| Compound | Space group | Case | Method | Lowest zone-center optical phonon frequency (negative if imaginary) [1/cm] |
|---|---|---|---|---|
| Co3 Ge1 Pd3 Si2 | Pm | - | MACE-MPA-0 (machine-learned potential) | 67.35 |
| Co3 Pt1 Si4 | R3 | - | GFN1-xTB (tight binding) | 92.84 |
| In3BN4 | P3m1 | - | MACE-MPA-0 (machine-learned potential) | -243.8 |
| C5 Si3 Ti2 | P3m1 | at 20 GPa | PBEsol | 64.34 |